DFT results

formula; system; functional; remark; E_TS − E_gas for permeation (TS: highest point of the easiest path through the glass, gas: free-gas reference state) [eV]; overall diffusion barrier along the optimal minimum-energy path (MEP) through the glass, referenced to the lowest-energy site [eV]
a-SiO2 after densification; one Kr atom, at one cell's limiting aperture, a ring window of 9 Si and 9 O atoms, centered 2.16 Å from the closest atom of the undeformed glass, nearest contact Kr–O 2.62 Å; r²SCAN on r²SCAN+rVV10 geometries; "not checked against measurements; the glass is a bond-switching model"; 3.42; 2.84
porous OSG (SiCOH) with CH3/Si = 2/3 (Si27C18O45H54 cell); one Ne atom, in the limiting constriction of one cell, whose centre lies 2.93 Å from the nearest atom of the undistorted network, shortest contact 2.93 Å for Ne···H; PBE0-D3(BJ) on r²SCAN+rVV10 geometries; "not checked against measurements; the glass is a bond-switching model; what the saddle joins is unconfirmed; a lower path may be missing"; -0.04; 0.02